Simulation summary

Compound  Symmetry  Case  Functional  Isotropic ¹¹B hyperfine coupling a [MHz]  Axial ¹¹B hyperfine coupling b (A∥ = a + 2b) [MHz]  Quadrupole coupling eQVzz/h of ¹¹B [MHz]  Net spin on the atom (in its Voronoi cell) [electrons]
BN  F-43m  C on N's site next to a vacancy of N, charge +1, spin 1/2, about Cs symmetry, nucleus: B with 3 N at 1.48 to 1.49 Å, 2.92 Å from the atom with the most spin, mean of 2 alike  PBEsol on HSE06 geometries  14.9  10.2  3.27  0.172